Relaxed structures from a DFT study of Ga on Si's site near the interface of SiO2 on the polar faces of Al0.25Ga0.75N

They can include metastable forms and reference structures, such as a clean host or a free molecule. Learned potentials proposed many of the starting structures, and made any amorphous part.

A periodic cell (Al40Ga119H12N150O146Si65, charge -1), relaxed in HSE06:
532
Lattice="11.0371 11.4701 0 -11.9201 11.4701 0 0.8757 -0.6175 24.9292" pbc="T T T"
N -2.98 7.171 0.484
N -9.175 8.834 0.463
N -3.422 18.637 0.502
N 2.339 8.764 0.632
N 4.616 11.043 0.624
N -6.855 11.058 0.605
N -2.083 4.139 0.709
N 0.171 6.413 0.734
N -6.053 7.93 0.702
N 5.428 7.906 0.73
N -2.512 15.622 0.704
N 2.856 17.184 0.735
N -0.277 17.915 0.726
N 3.307 5.689 0.764
N -0.724 9.549 0.836
N -5.674 16.349 0.773
N 5.799 16.36 0.76
N 1.036 3.375 0.878
N -3.69 10.318 0.853
N 7.78 10.305 0.875
N -10.037 11.877 0.886
N 1.464 11.93 0.919
N -1.537 12.599 0.947
N -4.69 13.366 0.885
N 6.779 13.361 0.892
N 0.595 14.871 0.873
N -1.163 21.027 0.862
N -1.109 1.121 0.957
N -7.782 14.149 0.977
N 3.701 14.161 0.973
Ga -1.158 7.701 1.222
Ga -7.38 9.294 1.228
Al 1.082 10.062 1.172
Ga -1.628 19.177 1.245
Ga -3.446 5.406 1.252
Ga 1.92 7.012 1.326
Ga -4.244 8.505 1.306
Ga 7.215 8.495 1.326
Ga 4.083 9.273 1.276
Al -10.424 10.058 1.293
Ga -8.174 12.307 1.332
Ga 3.312 12.311 1.345
Ga -3.887 16.869 1.266
Ga 1.484 18.499 1.281
Ga -0.325 4.685 1.354
Al 5.022 6.155 1.41
Al -1.975 10.843 1.432
Ga -5.12 11.546 1.359
Ga 6.34 11.539 1.363
Ga -2.899 13.852 1.415
Ga 8.565 13.851 1.426
Ga 2.353 15.435 1.437
Ga -0.762 16.167 1.355
Al 4.582 17.64 1.385
Al 0.59 1.643 1.477
Ga 2.788 3.957 1.451
Al 9.482 10.843 1.452
Al 0.161 13.128 1.48
Ga -6.007 14.628 1.519
Ga 5.472 14.637 1.513
N -3.441 5.448 3.247
N -1.199 7.714 3.216
N -7.369 9.223 3.23
N 1.102 9.988 3.188
N -1.643 19.186 3.225
N 0.664 21.447 3.212
N 0.628 1.634 3.34
N -0.311 4.677 3.305
N 5.011 6.207 3.309
N 1.972 6.986 3.314
N -4.315 8.48 3.258
N 7.165 8.474 3.277
N 4.126 9.221 3.277
N -2.031 10.79 3.31
N 9.446 10.786 3.326
N -5.143 11.553 3.311
N 6.337 11.553 3.319
N -8.191 12.316 3.303
N 3.297 12.324 3.317
N 0.184 13.12 3.344
N -0.748 16.162 3.3
N -3.881 16.914 3.256
N 4.567 17.687 3.286
N 1.534 18.481 3.267
N 2.811 3.984 3.386
N -2.944 13.872 3.36
N 8.532 13.868 3.369
N -6.008 14.667 3.431
N 5.472 14.675 3.427
N 2.371 15.467 3.373
Ga -0.677 9.499 3.842
Ga -2.088 4.206 3.929
Al 3.264 5.738 3.933
Ga 0.162 6.472 3.884
Ga -2.955 7.221 3.889
Al -6.048 7.986 3.865
Al 5.428 7.979 3.889
Al 2.377 8.759 3.871
Ga -3.809 10.268 3.911
Ga 7.66 10.267 3.922
Ga -6.899 11.014 3.924
Ga 4.579 11.014 3.937
Ga -9.968 11.791 3.885
Ga 1.507 11.782 3.862
Ga -1.592 12.586 3.927
Ga 9.883 12.587 3.935
Ga -2.525 15.675 3.931
Al -5.596 16.438 3.934
Al 5.884 16.445 3.923
Al 2.825 17.218 3.914
Ga -0.274 17.95 3.882
Ga -3.403 18.686 3.904
Al 1.947 20.225 3.889
Ga -1.135 20.965 3.868
Ga 1.03 3.43 3.957
Ga -4.705 13.336 3.974
Ga 6.768 13.336 3.975
Ga -7.795 14.117 3.959
Ga 3.684 14.122 3.955
Ga 0.592 14.906 3.953
N 3.24 5.746 5.835
N -2.954 7.244 5.847
N -6.06 8.025 5.779
N 5.423 8.017 5.799
N 2.404 8.736 5.816
N -0.703 9.509 5.804
N -9.979 11.805 5.832
N 1.499 11.809 5.822
N -5.588 16.436 5.829
N 5.887 16.444 5.82
N 2.795 17.227 5.818
N 1.966 20.207 5.817
N -1.141 20.979 5.817
N 0.997 3.438 5.889
N -2.038 4.211 5.879
N 0.183 6.445 5.863
N -3.853 10.306 5.872
N 7.626 10.304 5.883
N -6.877 11.004 5.891
N 4.603 11.007 5.903
N -1.6 12.579 5.866
N 9.88 12.578 5.872
N -4.725 13.305 5.91
N 6.752 13.307 5.912
N -7.802 14.113 5.899
N 3.675 14.121 5.897
N 0.557 14.915 5.885
N -2.475 15.681 5.879
N -0.252 17.921 5.858
N -3.392 18.712 5.858
Al 1.928 6.98 6.415
Al 4.143 9.249 6.444
Al -7.331 9.251 6.448
Ga 1.057 10.029 6.439
Ga -2.042 10.775 6.438
Ga 9.434 10.777 6.447
Al 1.49 18.451 6.423
Ga 0.618 1.618 6.473
Ga 2.782 3.952 6.461
Al -0.296 4.693 6.454
Ga -3.396 5.464 6.513
Ga 5.017 6.241 6.508
Ga -1.173 7.744 6.451
Ga -4.299 8.505 6.49
Ga 7.179 8.503 6.501
Al -5.15 11.552 6.481
Al 6.327 11.554 6.486
Ga -8.218 12.305 6.481
Ga 3.256 12.308 6.473
Ga 0.178 13.088 6.461
Ga -2.934 13.863 6.454
Ga 8.542 13.865 6.455
Ga -6.019 14.652 6.491
Ga 5.458 14.658 6.485
Ga 2.341 15.429 6.453
Al -0.734 16.165 6.454
Ga -3.836 16.929 6.52
Ga 4.574 17.718 6.497
Ga -1.613 19.211 6.461
Ga 0.617 21.498 6.455
N -0.295 4.663 8.339
N 1.932 6.957 8.324
N -0.735 16.137 8.338
N 1.491 18.431 8.328
N 0.651 1.575 8.417
N 2.812 3.914 8.396
N -1.202 7.771 8.401
N -7.298 9.229 8.364
N 4.182 9.227 8.362
N 1.065 10.091 8.41
N -2.039 10.765 8.379
N 9.443 10.765 8.385
N -5.157 11.575 8.379
N 6.323 11.576 8.382
N -8.246 12.351 8.437
N 3.231 12.354 8.433
N 0.208 13.048 8.409
N -2.941 13.854 8.374
N 8.539 13.853 8.375
N -6.052 14.696 8.447
N 5.426 14.7 8.441
N 2.369 15.391 8.389
N -1.641 19.239 8.408
N 0.627 21.561 8.422
N -3.442 5.444 8.467
N 5.066 6.242 8.502
N -4.344 8.481 8.457
N 7.138 8.479 8.466
N -3.882 16.911 8.473
N 4.622 17.717 8.493
Ga 0.117 6.462 8.924
Ga 2.382 8.76 8.896
Al -7.801 14.144 8.938
Al 3.676 14.147 8.927
Ga -0.322 17.931 8.934
Ga 1.944 20.231 8.911
Ga 1.033 3.389 9.032
Ga -2.062 4.165 9.012
Ga 3.28 5.681 9.023
Ga -3.817 10.28 8.992
Ga 7.662 10.28 8.994
Ga -6.913 11.038 9.018
Ga 4.563 11.037 9.008
Al -9.964 11.837 9.04
Al 1.51 11.835 9.028
Ga -1.609 12.569 8.961
Ga 9.869 12.57 8.966
Ga -4.709 13.377 9.016
Ga 6.769 13.38 9.013
Ga 0.593 14.858 9.028
Ga -2.502 15.633 9.014
Ga 2.84 17.153 9.024
Ga -2.963 7.24 9.096
Al -6.052 8.007 9.145
Al 5.425 8.005 9.145
Ga -0.699 9.535 9.063
Al -5.597 16.419 9.137
Al 5.881 16.423 9.13
Ga -3.403 18.707 9.103
Ga -1.141 21.005 9.071
N 0.155 6.488 10.849
N 2.361 8.686 10.83
N -7.833 14.193 10.775
N 3.644 14.195 10.764
N 1.92 20.158 10.85
N -2.045 4.106 10.924
N -3.783 10.291 10.911
N 7.697 10.292 10.91
N -1.621 12.585 10.865
N 9.859 12.587 10.87
N -2.485 15.574 10.925
N -0.284 17.956 10.858
N 0.992 3.31 10.978
N 3.205 5.722 11.009
N -2.944 7.244 11.037
N -6.946 11.021 11.008
N 4.53 11.021 11.003
N -9.931 11.855 10.991
N 1.542 11.851 10.98
N -4.664 13.384 10.965
N 6.815 13.387 10.96
N 0.551 14.777 10.974
N 2.764 17.192 11.008
N -3.382 18.71 11.043
Al 1.876 6.953 11.145
N -6.134 8.08 11.137
N 5.345 8.079 11.137
N -0.65 9.578 11.064
N -5.605 16.401 11.101
N 5.873 16.406 11.091
N -1.092 21.048 11.071
Al 1.437 18.422 11.16
Ga 3.347 12.462 11.445
Al 0.548 1.542 11.545
Ga -0.281 4.676 11.513
Ga -2.043 10.83 11.524
Ga 9.434 10.833 11.53
Ga -5.124 11.583 11.508
Ga 6.352 11.585 11.499
Ga -8.123 12.464 11.473
Al 0.105 13.006 11.54
Al -2.896 13.837 11.54
Al 8.581 13.84 11.54
Ga -0.72 16.14 11.515
Ga 2.748 3.893 11.642
Al 3.939 9.331 11.637
Ga -10.304 10.048 11.555
Ga 1.177 10.042 11.554
Ga -6.097 14.55 11.573
Ga 5.381 14.556 11.563
Ga 2.308 15.359 11.639
Ga -3.317 5.409 11.653
Ga -1.145 7.738 11.724
Ga -4.258 8.543 11.675
Ga 7.221 8.542 11.671
Al -7.534 9.334 11.652
Ga -3.757 16.875 11.659
Ga -1.586 19.206 11.732
Ga 4.971 6.219 11.795
Ga 4.531 17.689 11.792
O -6.832 13.477 13.032
O 4.653 13.51 13.023
O -8.783 9.731 13.109
O 2.664 9.715 13.083
O 0.239 0.958 13.163
H 2.802 3.786 13.166
O -0.098 5.166 13.245
H -0.939 7.856 13.243
O -0.207 12.414 13.156
O -2.6 13.606 13.231
O 8.875 13.611 13.231
H 2.359 15.256 13.163
O -4.986 11.403 13.278
O 6.505 11.402 13.266
O -0.537 16.615 13.251
H -1.372 19.319 13.25
O -2.784 5.271 13.369
O -3.956 8.924 13.443
O 7.545 8.923 13.434
O -3.222 16.726 13.375
O 4.969 6.077 13.625
O 4.522 17.542 13.621
O -2.399 11.046 13.716
O 9.09 11.051 13.714
Si -1.619 12.552 13.937
Si 9.861 12.564 13.939
Si -3.982 10.416 14.025
Si 7.509 10.415 14.013
Si -1.396 5.259 14.178
Si -1.834 16.708 14.185
Si -6.709 13.759 14.64
Si 4.78 13.795 14.626
O 3.293 7.731 14.681
Si -8.474 9.288 14.691
Si 2.995 9.306 14.671
O 2.822 19.177 14.664
O -5.535 14.897 14.783
O 5.94 14.945 14.771
O -7.094 10.059 14.938
O 4.365 10.117 14.861
Si 4.142 6.376 14.973
Si 3.691 17.837 14.967
O -8.182 14.202 15.137
O -1.308 4.02 15.205
O 2.999 5.244 15.236
O -1.392 6.569 15.166
O 3.304 14.203 15.151
O -1.747 15.473 15.218
O 2.553 16.703 15.238
O -1.825 18.019 15.172
O -0.842 1.477 15.47
O -4.557 10.488 15.546
O 6.918 10.48 15.527
O 5.224 12.536 15.512
O -1.282 12.93 15.469
O -6.307 12.5 15.554
O 1.164 3.248 15.673
O 0.723 14.7 15.685
Si 2.696 3.762 15.815
O -9.6 9.567 15.819
O 1.853 9.586 15.779
Si 5.38 10.963 15.792
Si 2.252 15.225 15.825
O -3.731 5.616 15.89
Si -6.097 10.934 15.859
O -4.162 17.057 15.896
Si -0.402 2.97 15.992
Si -0.843 14.417 16.001
Si -4.792 15.546 16.077
Si 6.684 15.574 16.072
O -6.437 6.578 16.332
O 5.052 6.567 16.34
Si -2.534 6.687 16.284
Si -2.971 18.137 16.287
O -2.851 8.279 16.523
O 8.64 8.264 16.514
O -0.595 9.694 16.613
O -1.003 21.127 16.641
O -3.774 14.481 16.738
O 7.706 14.51 16.728
Si 0.932 9.415 17.124
O -5.981 15.736 17.163
O 5.494 15.751 17.16
Si 0.52 20.875 17.164
Si -2.023 9.415 17.347
Si 9.468 9.397 17.342
O 4.882 10.646 17.276
O 2.987 3.791 17.381
O -6.559 10.599 17.361
O 2.527 15.276 17.394
O -0.845 3.078 17.557
O -2.905 10.749 17.638
O 8.614 10.752 17.605
O -1.291 14.514 17.566
Si 5.587 5.759 17.675
O -2.019 6.189 17.733
Si 5.144 17.245 17.669
O -2.455 17.652 17.742
O 1.018 7.941 17.834
O 0.631 19.421 17.916
Si -2.397 2.988 18.062
Si -2.843 14.432 18.074
O -10.062 10.549 18.238
O 1.394 10.554 18.198
O -4.565 6.292 18.491
O 6.919 6.275 18.494
Si 3.113 4.62 18.74
O 4.387 5.626 18.734
O 3.937 17.122 18.725
O -1.594 8.942 18.835
Si 4.925 11.084 18.827
O 8.465 13.072 18.848
Si 2.679 16.097 18.754
O -2.055 20.392 18.841
O 1.812 5.56 18.918
Si -3.05 5.795 18.919
Si -6.549 11.037 18.916
Si 8.029 11.53 18.926
O -3.04 13.061 18.879
Si -3.491 17.247 18.921
Si -3.457 11.514 18.978
O 4.059 12.442 19.05
O 1.373 17.027 18.974
O -2.89 4.181 19.057
O 6.455 11.455 19.105
O -7.445 12.379 19.11
O -3.328 15.636 19.059
Si 1.355 7.089 19.208
O -5.029 11.426 19.212
Si 0.931 18.551 19.279
O 4.425 9.794 19.652
Si 1.239 11.111 19.73
O 3.352 3.438 19.806
O -7.044 9.752 19.792
Si -10.251 11.099 19.767
O 2.937 14.928 19.822
O 2.587 7.866 19.874
O 1.667 12.66 19.924
O 2.094 1.172 19.979
O 2.165 19.288 20.01
Si -8.35 13.335 20.08
Si 3.146 13.343 20.057
O 0.076 6.897 20.204
Si -1.513 9.853 20.182
Si 9.931 9.851 20.176
O 8.639 10.798 20.238
O -0.293 10.9 20.167
O 11.174 10.871 20.183
O -2.578 6.523 20.269
O -2.819 10.785 20.274
O -3.016 17.964 20.28
O -0.352 18.387 20.276
Si 3.29 9.131 20.614
Si -8.217 9.113 20.719
O -9.355 10.255 20.809
O 2.145 10.277 20.753
Si -1.282 7.13 21.043
Si -1.749 18.606 21.058
O -1.419 8.724 21.31
O -1.911 20.198 21.314
O 3.91 13.349 21.475
O -7.578 13.372 21.494
O 3.805 8.69 22.038
O -6.146 11.224 22.116
O 5.386 11.234 22.098
O -7.841 8.661 22.238
O -1.412 6.44 22.533
Si -6.686 12.643 22.606
Si 4.809 12.635 22.592
O -1.839 17.936 22.56
O 1.388 7.201 23.113
O -5.336 8.641 23.184
O 6.163 8.624 23.234
O 4.923 15.696 23.231
O 0.002 4.214 23.31
O 5.376 4.226 23.251
O -0.446 15.771 23.304
O 1.128 18.783 23.265
O -1.314 1.885 23.423
O -2.699 4.095 23.41
O 2.769 4.632 23.417
O 7.392 6.248 23.429
O -4.081 6.263 23.408
O -5.495 13.422 23.383
O -1.688 13.391 23.403
O 5.992 13.433 23.371
O -3.132 15.567 23.408
O 2.323 16.18 23.359
O 1.534 0.858 23.528
Ga 2.828 8.201 23.484
Ga -5.458 10.38 23.543
Ga 5.986 10.363 23.546
O 1.14 12.372 23.546
O 4.652 6.611 23.587
O -2.737 8.334 23.572
O 8.737 8.322 23.591
O -1.145 10.365 23.632
O -3.717 10.906 23.593
O 7.742 10.891 23.621
O 4.23 18.098 23.568
Si 2.274 19.846 23.564
Ga 1.186 5.531 23.667
Si -2.518 6.746 23.671
O -9.448 9.862 23.693
O 10.323 10.336 23.66
O -7.809 12.148 23.744
O 3.706 12.144 23.74
Ga -4.895 15.192 23.749
Ga 6.575 15.19 23.736
Ga 0.763 17.043 23.702
Si -2.971 18.209 23.693
Si -1.28 3.434 23.822
O 2.047 9.863 23.834
Si -1.7 14.932 23.817
Ga -0.21 0.578 23.907
Si 4.206 5.058 23.898
Si -5.325 7.239 23.857
Si 6.14 7.22 23.889
Ga -0.601 12.062 23.892
Si 3.77 16.557 23.863
Si 8.849 9.844 24.036
Si -2.606 9.858 24.012
Si -9.203 11.415 24.057
Si 2.304 11.411 24.072
H 0.114 9.011 24.743
H 1.945 2.757 24.784
H -3.852 12.719 24.791
H 7.622 12.712 24.797
H 1.497 14.21 24.78
H -0.348 20.511 24.773
H -6.814 13.571 24.894
H 4.662 13.561 24.888
